DFT results

At the HSE06 (relaxed in HSE06) level, nitrogen substituting for oxygen in amorphous indium zinc oxide with In:Zn = 1:5 (at an O site originally bonded to Zn at 1.93 Å, Zn at 1.99 Å, Zn at 2.04 Å, Zn at 2.07 Å, Fermi level at the conduction band minimum, against ½N2 and ½O2) (remark: a learned potential made the glass; not checked against measurements, and a related check on crystals missed; one site in one model) shows a formation energy in charge state +1 of 4.98 eV, a formation energy in charge state 0 of 4.92 eV and a formation energy in charge state -1 of 4.44 eV.